| Formula | Symmetry | System | Method | Remark | Result |
|---|---|---|---|---|---|
| trigonal LaAl2Si2 | P-3m1 | - | MS-B86bl | - | density of electronic states g(E) within roughly 0.4 eV on either side of the Fermi level 0.329 states/eV per atom |
| tetragonal HfVGe(100) surface | P4/nmm | 11.0 Å thick film | vdW-DF3-opt1 | doubtful: it includes the strain energy of another functional's geometry | specific surface energy 2.67 J m⁻² |
| monoclinic CaMgAuAl(001) surface | C2/m | 22.7 Å thick film | PBEsol+D3(BJ) | - | vacuum work function 3.33 eV |
| monoclinic Ag4SiSe4(010) surface | Cm | 17.6 Å thick film | HSE06 | - | theoretical band-gap energy 0.70 eV |
| hexagonal MgLaRu | P-62m | - | MACE-MPA-0 (machine-learned potential) | - | C44 34.79 GPa; Poisson's ratio (Voigt–Reuss–Hill average) 0.388; polycrystalline P-wave velocity 3.843 km/s; polycrystalline transverse sound velocity 1.643 km/s; elastic Debye temperature θ_D 196.7 K |
| Ti2ZnN MAX phase | - | iridium-on-zinc substitution, substituted fraction x = 1/8 | PBEsol | - | energy of substitution -0.31 eV |
| TlNiO3 | Pnma | (001) surface, 5.2 Å film | HSE06 | - | theoretical band-gap energy 1.46 eV |
| triclinic Cs2Hg3Ge2S8(001) surface | P-1 | 8.5 Å thick film | LDA | - | VBM depth below vacuum 5.76 eV |
| orthorhombic LaCo2Ga5(100) surface | Immm | 7.9 Å thick film | r2SCAN | - | density of electronic states g(E) within roughly 0.2 eV on either side of the Fermi level 0.737 states/eV per atom |
| orthorhombic AgGaSeTe | I2_12_12_1 | arsenic-on-tellurium substitution, substituted fraction x = 1/8 | mTASK | - | theoretical largest energy gap near the Fermi level 1.307 eV; theoretical HOMO-LUMO energy gap ΔE_HL 0.000 eV |
| orthorhombic MnIr5(010) surface | Cmmm | 11.4 Å thick film | PBEsol+SOC | - | density of electronic states g(E) within roughly 0.2 eV on either side of the Fermi level 1.004 states/eV per atom; maximum spin magnetic moment on a single atom 2.115 Bohr magnetons; magnitude of the largest atomic orbital magnetic moment 0.099 Bohr magnetons |
| YZnGeN3 | Cc | In substituting for Ge, 1 in 6 | r2SCAN | - | total magnetic moment per cell 1 Bohr magnetons; maximum spin magnetic moment on a single atom 0.354 Bohr magnetons |
| alpha-TiAu | - | - | OFR2 | - | density of electronic states g(E) within roughly 0.4 eV on either side of the Fermi level 0.579 states/eV per atom |
| tetragonal AuCu2Zn | I4/mmm | - | PBEsol | - | E_f -0.12 eV per atom |
| monoclinic MnAsS4 | C2/m | free-standing 2D crystal, number of layers: 2 | r2SCAN | - | density of electronic states g(E) within roughly 0.2 eV on either side of the Fermi level 0.163 states/eV per atom; degree of spin polarisation around E_F -4.48 %; maximum spin magnetic moment on a single atom 2.796 Bohr magnetons |
| Cu3Al5 | C2/m | - | r2SCAN | - | lattice constant a 11.34 Å; lattice constant b 2.768 Å; lattice parameter c 8.764 Å; crystal density 4.847 g/cm³; mean NN distance 2.570 Å; lattice parameter β (conventional cell) 125.8 ° |